Calculated properties

At the rev-vdW-DF2 level, (CH3)2NNH2* → CH3N(CH2)NH2* + H* on Ru(0001) at a MeCp precoverage of 1.9 nm⁻² (1.59 nm² cell) shows a breaking C-H bond distance at the TS of 1.41 Å, a rigid-slab imaginary frequency at the first-order saddle point, given as a positive number of 843 cm^-1, a q$_{Bader}$(ads) at the TS of -0.04 e and a zero-point energy correction to the forward activation energy of -0.15 eV.